DFT results

TiVGe2Si2 (No. 22) was studied in PET-MAD-S 1.6 (machine-learned potential), where its atomic volume equals 14.1 Å^3/atom. In2AlGaP4 (No. 8) was studied in DFT-r2SCAN, where its atomic volume equals 22.9 Å^3/atom. B1 NaCl was studied in DFT-PBEsol, where its mean high-frequency relative permittivity equals 2.570, its directionally averaged long-wavelength refractive index equals 1.603 and its ne − no equals 0.000. In experiments on it, the electronic permittivity is 2.25 (NaCl structure, square of refractive index) and the refractive index is 1.5443 (single crystal, at 589 nm, 293 K). A slab model of the (0001) surface of Mg3Sn (thickness of about 13 Å, with substitution of the outermost Mg by In) was studied in DFT-PBE (remark: doubtful), where its near-Fermi-level density of states (DOS, window half-width ≈ 0.2 eV) equals 0.453 states/eV per atom. Within DFT-PBE, a (11-20) slab of InAlSb2 (No. 160) (film 9.1 angstroms in thickness) is found to have a theoretical band gap of 0.86 eV. PdNi (No. 12) was studied in EAM (force field), where its atomic volume equals 13.1 Å^3/atom. Within DFT-PBE, a (001) slab of Mo2Fe (No. 69) (film 6.4 angstroms in thickness) is found to have a theoretical band gap of 0.00 eV. The (010) surface of Ti2CoCu (P21/m) (6.0 Å film) was studied in DFT-PBEsol (remark: doubtful: it includes the strain energy of another functional's geometry), where its E_surf equals 2.14 J/m^2. Within DFT-PBEsol, a (10-10) slab of AgLiCl2 (No. 166) (film 5.4 angstroms in thickness) is found to have an EA of 3.52 eV. C substituting for N in Ge3N4 (I-43d) (1 in 16) was studied in PBE+D3 (remark: doubtful: it includes the strain energy of another functional's geometry), where its ΔE_sub equals 2.19 eV. HfPtSi2 (No. 26) was studied in DFT-PBE, where its formation enthalpy equals -0.54 eV per atom. Within DFT-r2SCAN, the point defect Br(Se) in RbCa2AsSe (No. 119) (1 out of 5) is found to have a length of lattice vector a of 5.033 Å, a c lattice constant of 16.19 Å, a mean distance between the dopant and its 2 nearest neighbours of 2.886 Å and a relative change in volume per atom of 0.996 %.